Simulation summary

| crystal | space group | case | functional | remark | result |
|---|---|---|---|---|---|
| the reaction MoOCl4* + B* → MoOCl3* + BCl* on Mo(110) precovered with 23.2 B per nm² | - | 1.12 nm² cell | RPBE//rev-vdW-DF2 | an adsorbed state may be short-lived; the barrier may be too high, as the path starts above the reactants' lowest state; DFT didn't follow the whole path | transition-state energy relative to the separately adsorbed reactants 1.51 eV |
| gas-phase dissociative ionization e⁻ + SiMe2(OSiMe3)2 → (CH3)3SiOSi(CH3)2OSi(CH2)(CH3)2⁺ (rearranged) + H + 2 e⁻ | - | parent molecule: octamethyltrisiloxane | B2GP-PLYP-D3(BJ)//ωB97X-D3(BJ) | not checked against measurements | Eth (thermochemical, 0 K) 10.05 eV |
| polar orthorhombic Hf₀.₅Zr₀.₅O₂ (space group 29) with cation-site Zn at 3.12% and compensating O vacancies on 1.56% of the O sublattice | - | (001) layer biaxially strained by -2%, one Zr₁₆Hf₁₅ZnO₆₃ quasirandom cell, no configurational averaging | DFT-r2SCAN | not checked against measurements | computed band gap (counting any defect levels) 4.09 eV |
| diamond-cubic Ge | - | yttrium on a lattice site (YGe), most stable geometry for each charge state | DFT-r2SCAN | - | minimum principal component of the elastic dipole tensor, charge state -1, Fermi level at the valence band maximum (positive for expansion) 0.3 eV; middle eigenvalue of the elastic dipole tensor, charge state -1, EF at the valence band maximum (positive for lattice expansion) 7.5 eV; P1 in the -1 charge state for EF = Ev (elastic dipole principal values ordered P1 ≥ P2 ≥ P3, positive for dilatation of the crystal) 7.5 eV |
| amorphous Si₃N₄ with 4.3 NH₂ and 4.3 NH per 100 Å² of surface | - | reaction NH2* + benzotriazole → C6H4N3* + NH3, 1.16 nm² slab cell, gas phase at 10 Pa | transition-state theory on r2SCAN+rVV10 | not checked against measurements; its edge-sharing tetrahedra may be unusually reactive; one patch of a glass that a learned potential made; the slab has a lower form | Arrhenius activation energy for desorption of the gaseous product at 250 °C 0.42 eV; lg(A/s⁻¹), desorption of the gaseous product, T = 250 °C 14.8; log10 of the desorption rate constant of the gaseous product in s⁻¹ at 250 °C 10.8 |
| F-for-O substitution in amorphous In-Ga oxide with 1 In to every 5 Ga | - | O site, d(O–Ga) = 1.85, 1.86 Å and d(O–In) = 2.18 Å in the pristine structure, EF = E_CBM, chemical potentials from ½F₂ and ½O₂ | HISS | a learned potential made the glass; not checked against measurements; one site in one model | defect formation energy E^f[X^q] for q = +1 0.08 eV; defect formation energy E^f[X^q] for q = -1 0.28 eV |
| V_O defect in amorphous In-Ga-Zn oxide, In/Ga/Zn = 1/4/1 | - | 174-atom model no. 1, EF = E_CBM, chemical potential from ½O₂ | HISS | a learned potential made the glass; not checked against measurements; corrected for the glass's own relaxation; a lower path may be missing | formation energy of the most stable site plus percolation barrier for migration, charge +2 5.37 eV |
| amorphous Ga-Zn oxide (Ga:Zn = 1:5) | - | O atom (of a hydroxyl; neighbours Zn at 2.00 Å (which has 4 O), Zn at 2.11 Å (4 O), Zn at 2.14 Å (4 O); H at 0.972 Å; 0.97 Å from the defect) at interstitial H (charge +1; as a hydroxyl; nearest metals Zn at 2.4 Å, Zn at 2.5 Å, Zn at 2.5 Å, Zn at 2.6 Å and Zn at 2.6 Å) | HSE06 on r2SCAN geometries | such values missed their lab check; a learned potential made the glass | ¹⁷O quadrupolar coupling constant C_Q -6.57 MHz; asymmetry ηQ of the quadrupole coupling tensor 0.12 |
| α-cristobalite SiO₂(101) with a single-silanol density of 4.9 nm⁻² | - | band of the rock of CH3 bonded to C (mixed with the skeletal bend at C bonded to three C and N; the 4th highest in wavenumber of 4 such; one mode per cell) at the reacting site after the step O-H* + Mo(NtBu)2(NMe2)2 → O-Mo(NtBu)2(NMe2)* + HNMe2, cell area 1.6 nm² | DFT-PBEsol | not checked against measurements; the product may have lower forms; less sure, as it couples to atoms that were held | per-cell infrared absorption intensity for light polarized normal to the surface 0.6 km/mol |
| Zr4Al3 | P6/mmm | - | DFT-r2SCAN | not checked against measurements | Sharvin conductance per unit area through the (0001) plane 0.494 ×10¹⁵ S/m²; Sharvin conductance per unit area through the (101̄0) plane 0.340 ×10¹⁵ S/m²; Sharvin conductance per unit area through the (112̄0) plane 0.337 ×10¹⁵ S/m²; Sharvin conductance per unit area through the (101̄1) plane 0.477 ×10¹⁵ S/m²; orientation-averaged ballistic conductance per unit area 0.435 ×10¹⁵ S/m² |
| Pb₂P₃O₁₀ | Cm | after r2SCAN structural relaxation, unit cell with c < a < b | r2SCAN + spin-orbit coupling + Boltzmann transport with a constant mean free path | the same calculation in r2SCAN missed its lab check; so anisotropic that a polycrystal's value can lie far from the mean | 1/(e·abs(mean RH)) at 295 K 1.20 ×10²² cm⁻³; μ_Hall/ℓ (T = 295 K, MFP ℓ in nm) 1.19 cm2/V·s |
| clean TiN(100) vs. a-SiO₂ with 4.1 OH/nm² | - | initial uptake of bis(tert-butylimido)bis(dimethylamido)molybdenum after the inhibitor pyridine (100 Pa; a full layer wherever it stays), precursor supplied at 10 Pa | transition-state theory on optB88-vdW//r2SCAN+rVV10 (no better than guessing on published processes) | r2SCAN+rVV10 missed its lab check on sticking probabilities; first steps on ideal surfaces, not a film's selectivity; one patch of a glass that a learned potential made; the slab has a lower form; this approach missed its lab check on selectivity; uptake on SiO2 may be too high; uptake on TiN(100) may be too low | base-10 logarithm of the TiN(100)-to-SiO₂ uptake rate ratio at 150 °C -50.0; base-10 logarithm of the TiN(100)-to-SiO₂ uptake rate ratio at 250 °C -42.6; base-10 logarithm of the TiN(100)-to-SiO₂ uptake rate ratio at 350 °C -37.5 |
| Zn in place of one Si atom 1.9 Å below the Si-terminated PtSi(011) surface | - | axes b < a < c | rev-vdW-DF2 | - | height of the zinc atom over the uppermost atoms of the pristine surface -1.99 Å; off-site displacement of Zn 0.14 Å; distance between Zn and the closest Pt atom 2.54 Å; distance between Zn and the closest Si atom 2.68 Å; net Bader charge of Zn 0.47 e; maximal displacement magnitude among host atoms 0.22 Å |
| unsupported (111) nanosheet comprising 5 cationic layers of orthorhombic Pbcn-HfO₂ | - | indexing cell 4.9 Å × 5.7 Å × 5.2 Å, H₂O uptake of 2 per 48 Å² per side | PBEsol on r2SCAN+rVV10 geometries | not checked against measurements; sensitive to the arrangement of H | absolute vacuum-level difference between the two surfaces 0.00 eV |
| wurtzite GaN with Mg on 2.08% of the cation sites and O on 2.08% of the anion sites | - | cell and ions relaxed to zero stress, one Ga₄₇MgN₄₇O SQS cell, single ferroelectric domain | DFT-PBEsol | the same calculation in r2SCAN+rVV10 missed its lab check | d33 piezoelectric coefficient 2.8 pm/V; d31 piezoelectric coefficient -1.5 pm/V; d15 piezoelectric coefficient -3.3 pm/V; effective piezoelectric coefficient d33,f of a clamped film along c 2.07 pm/V |
| sulfur-containing Σ = 3 (112)[11̄0] symmetrical tilt boundary in face-centred cubic Ir | - | solute in place of Ir, solute density per area 2.76 nm⁻² | LAK + Landauer transport | the same calculation in r2SCAN missed its lab check on pure metals' clean boundaries; may not be converged | solute-induced increase in specific grain boundary resistance 0.129 fΩ m²; resistance–area product (RA) 0.733 fΩ m²; mean electron reflectivity 59.0 %; G/A (Landauer) 0.8059 ×10¹⁵ S/m² |
| Ga-Gd co-doped wurtzite AlN with 16.7% Ga and 16.7% Gd on the cation sites | - | cell and ions relaxed to zero stress, one Al₃₂Ga₈Gd₈N₄₈ SQS cell, single ferroelectric domain | DFT-r2SCAN | the same calculation in r2SCAN+rVV10 missed its lab check | d33 piezoelectric coefficient 7.1 pm/V; d31 piezoelectric coefficient -3.1 pm/V; d15 piezoelectric coefficient -4.3 pm/V; effective piezoelectric coefficient d33,f of a clamped film along c 4.78 pm/V |
| bare (100) face of TiN | - | reaction [C6H5N]H* + MoF6 → [C6H5N]MoF5* + HF at a full inhibitor layer of aniline (bound by aniline → C6H6N* + ½ H2; 4.5 per nm²), 1.78 nm² slab cell, gas phase at 10 Pa | transition-state theory on rev-vdW-DF2//r2SCAN+rVV10 | not checked against measurements; from a constrained structure, not a true saddle; the adsorbed precursor is ionized, so this holds only at about one per cell; the top may be a constrained point on the way into the layer; with estimated vibrations | log10(k/s⁻¹) from the adsorbed state at 400 °C -2.5 |
| pyrrole adsorbed on amorphous Al2O3 with 7.2 OH per nm² | - | adsorbed as the whole molecule, 0.90 per square nanometre | r2SCAN+rVV10 | one small patch, and a learned potential made the glass; the surface is metastable, as it has a lower form; a bond of the surface opens | adsorption-induced deformation energy of the surface 0.10 eV; molecular deformation energy on adsorption 0.03 eV; interaction energy of the strained adsorbate and surface in the distortion/interaction analysis -1.12 eV; non-local van der Waals contribution to the adsorption energy -0.31 eV |
| a-InGaZnO₄ (cooling rate 3 K/ps) | - | O atom (neighbours Ga at 1.82 Å (which has 3 O), Ga at 1.85 Å (4 O), In at 2.35 Å (5 O); 2.39 Å from the defect) at an O vacancy holding one H (charge 0; as H on metal; the missing O was bonded to 2 In, 1 Ga and 1 Zn; nearest metals Zn at 1.9 Å, Ga at 1.9 Å, In at 2.0 Å, In at 2.4 Å and Zn at 3.2 Å) | HSE06 on r2SCAN geometries | a learned potential made the glass; it may ionize in a larger cell; this form is never the stable one in HSE06 | spin-up minus spin-down s-electron count in the atomic PAW sphere 0.003 electrons; p-electron spin moment of the atom within its PAW sphere 0.047 electrons |
| sinoite (Si₂N₂O) | - | silicon vacancy (VSi), charge -1, spin 1/2, about C1 symmetry, nucleus: O with 2 Si at 1.62 to 1.63 Å, 2.64 Å from the atom with the most spin | DFT-HSE06 | this charge is never the stable one | smallest-magnitude principal value of the ¹⁷O hyperfine tensor 0.02 MHz; principal component of A(¹⁷O) with the second-largest magnitude -0.06 MHz; largest-magnitude principal value of the ¹⁷O hyperfine tensor -19.4 MHz; core-polarization contribution to the ¹⁷O isotropic hyperfine coupling constant 5.06 MHz |
| ring-C6 adsorbed on Ni-terminated δ-Ni2Si(100) (axes b < a < c) | - | ring-C6: a ring of bare carbon atoms | RPBE//rev-vdW-DF2 | the same calculation in rev-vdW-DF2 missed its lab check | E_f (vs. CH₄(g), H₂(g)) 14.67 eV |
| clean copper (111) surface | - | reaction Ru(tmm)(CO)3 → Ru(CO)3* + tmm* (Ru(tmm)(CO)3 = tricarbonyl(trimethylenemethane)ruthenium) at a full inhibitor layer of butanethiol (bound by BuSH → C4H9S* + ½ H2; 6.1 per nm²), 1.48 nm² supercell | optB88-vdW//r2SCAN+rVV10 | not checked against measurements; a surface atom is drawn up, over an unknown barrier; from a constrained structure, not a true saddle; its electronic state is in doubt | ΔETS (vs. separated reactants) 4.23 eV; barrier height measured from the adsorbed state 4.67 eV; increase in TS energy caused by the inhibitor, relative to the uninhibited surface, each at its best site 4.33 eV |
| rutile GeO₂ | P4₂/mnm | carbon in an interstitial position (Cᵢ) | DD-RSH-CAM | a lower state may be missing; the host's gap may be too wide; this method missed its lab check | (4+/2+) level relative to the valence band maximum 2.99 eV; (4+/2+) level's depth below the conduction band minimum 2.24 eV; (2+/0) level relative to the valence band maximum 4.40 eV; (2+/0) level's depth below the conduction band minimum 0.83 eV |